formula, symmetry, method, remark, formation energy per atom [eV per atom]
Sr2NbTiO6, No. 123, GGA-PBE, doubtful: it includes the strain energy of another functional's geometry, -3.00